Ba5Zn4Ga (#123), (110) surface plane, d_slab = 11.3 Å | DFT-HSE06 (remark: doubtful: it includes the strain energy of another functional's geometry) | specific surface energy: 0.42 J/m^2
LaAu3As2 (#2), (010) surface plane, d_slab = 14.1 Å | DFT-PBEsol | avg. NN distance rNN: 2.615 angstrom | film thickness (nucleus to nucleus): 12.11 angstrom | shortest interatomic distance: 2.477 angstrom
Ti2TaFe (#123) | DFT-PBEsol | enthalpy of formation: -0.19 eV atom⁻¹
Sc4Hf3Zr3Co4 (#2) | DFT-r2SCAN | average distance between Hf and its 3 nearest neighbours: 2.598 angstrom
BaMg2Si2 (#139) | DFT-PBEsol | electronic density of states near the Fermi level (within about 0.2 eV): 0.318 states/eV per atom
Hf3Nb2C3N2, slab model of the (110) surface, around 9 Å in thickness, indices relative to the ordered structure's axes, outermost C exchanged for Si | DFT-HSE06 | electronic density of states near the Fermi level (within about 0.2 eV): 0.329 states/eV per atom
HfTiN2 (#166), neutral Hf-on-Ti antisite defect (Hf(Ti)), pure-element reservoirs, 28-atom supercell | MACE-MPA-0 (machine-learned potential) | ΔEf: -0.12 eV
CdSn4Te5 (#87), (100) surface plane, d_slab = 19.7 Å | DFT-r2SCAN | computed band gap: 0.00 eV
K2AgAuSeS (#8) | DFT-HSE06 | computed band gap: 1.24 eV
Hf3S4Se2 (#157), atomically thin sheet, layer count 4 | HSEsol (remark: doubtful) | electron affinity (EA): 4.95 eV
LaCu2SnSb (#129), (110) surface plane, d_slab = 4.4 Å | r2SCAN+SOC (remark: doubtful: it includes the strain energy of another functional's geometry) | specific surface energy: 0.84 J/m^2
L12 TiIr3 (#221), W incorporated on the Ti sublattice (W(Ti)), on 1 of 8 sublattice sites | DFT-PBEsol | electronic density of states near the Fermi level (within about 0.4 eV): 0.639 states/eV per atom
GaAlPSb (#8) | mBEEF | harmonic mean of the directional hole effective masses: 0.256 mₑ
PdSnSe3 (#11) | LDA (VWN) | electronic density of states near the Fermi level (within about 0.2 eV): 0.390 states/eV per atom
B20 PtAl (P213), Mn substituting for Pt, 1 in 16 | DFT-PBEsol | unit-cell edge length a: 4.869 angstrom | doped-site bond distance d_avg, averaged over the 7 nearest neighbours: 2.649 angstrom | per-atom volume change ΔV/V0: 0.064 %
WPtAu (P4/nmm) | r2SCAN+SOC | enthalpy of formation: -0.10 eV atom⁻¹